transition-state theory on HSE06-D3(BJ)//r²SCAN+rVV10 gives the reaction O-H* + RuCp2 → O-Ru(C5H5)* + CpH (RuCp2 = bis(cyclopentadienyl)ruthenium) at a full inhibitor layer of (dimethylamino)trimethylsilane (bound by SiMe3(NMe2) + H* → SiC3H9* + C2H7N; 2.8 per nm²), less one molecule per cell, on non-crystalline SiO2 with 4.1 surface OH groups per square nanometer (A = 1.45 nm², P = 10 Pa) (remark: not checked against measurements; one patch of a glass that a learned potential made; the slab has a lower form; with estimated vibrations) a log10 of the net rate per site in s⁻¹ at 150 °C, ignoring competing reactions of -22.4, a log10 of the net rate per site in s⁻¹ at 250 °C, ignoring competing reactions of -18.2 and a log10 of the net rate per site in s⁻¹ at 350 °C, ignoring competing reactions of -15.4.

transition-state theory on optB88-vdW//r²SCAN+rVV10 predicts that the reaction N-H* + Ru(tmm)(CO)3 → N-Ru(CO)3(tmm·H)* (Ru(tmm)(CO)3 = tricarbonyl(trimethylenemethane)ruthenium) at a full inhibitor layer of benzenethiol (bound by PhSH + NH2* → C6H5S* + NH3; 3.4 per nm²), less one molecule per cell, on a-Si3N4 with 4.3 NH2/nm² and 4.3 NH/nm² (A = 1.16 nm², P = 10 Pa) (remark: not checked against measurements; its edge-sharing tetrahedra may be unusually reactive; one patch of a glass that a learned potential made; the product can fall back, so it assumes a further step that takes 1 s; the slab has a lower form; with estimated vibrations) has a log10 of the net rate per site in s⁻¹ at 150 °C, ignoring competing reactions of -13.0, a log10 of the net rate per site in s⁻¹ at 250 °C, ignoring competing reactions of -13.1 and a log10 of the net rate per site in s⁻¹ at 350 °C, ignoring competing reactions of -13.2.

transition-state theory on rev-vdW-DF2//r²SCAN+rVV10 gives the reaction SiH2(NEt2)2 → SiH(NEt2)2* + H* (SiH2(NEt2)2 = bis(diethylamino)silane) at a full inhibitor layer of (dimethylamino)trimethylsilane (bound by SiMe3(NMe2) → SiC5H14N* + ½ H2; 1.9 per nm²) on bare (0001) face of ruthenium (A = 1.57 nm², P = 10 Pa) (remark: not checked against measurements; from a constrained structure, not a true saddle; the inhibitors move aside, over an unknown barrier; the rate leaves out the wait in a deeper state, so may be far too fast; the top may be a constrained point on the way into the layer; with estimated vibrations) a log10 of the net rate per site in s⁻¹ at 150 °C, ignoring competing reactions of -7.0, a log10 of the net rate per site in s⁻¹ at 250 °C, ignoring competing reactions of -6.3 and a log10 of the net rate per site in s⁻¹ at 350 °C, ignoring competing reactions of -5.7.

transition-state theory on ωB97M-V//r²SCAN+rVV10 predicts that the reaction O-H* + APTES → O-Si(OEt)2(C3H8N)* + EtOH (APTES = (3-aminopropyl)triethoxysilane) on amorphous Al2O3 with 7.2 OH per nm² (1.11 nm² cell, gas at 10 Pa) (remark: r2SCAN+rVV10 missed its lab check on sticking probabilities; crowded by its periodic images; one patch of a glass that a learned potential made; the slab has a lower form) has a log10 of the net rate per site in s⁻¹ at 150 °C, ignoring competing reactions of -3.4, a log10 of the net rate per site in s⁻¹ at 250 °C, ignoring competing reactions of -0.5, a log10 of the net rate per site in s⁻¹ at 350 °C, ignoring competing reactions of 1.5 and a log10 of the net rate per site in s⁻¹ at 450 °C, ignoring competing reactions of 1.6.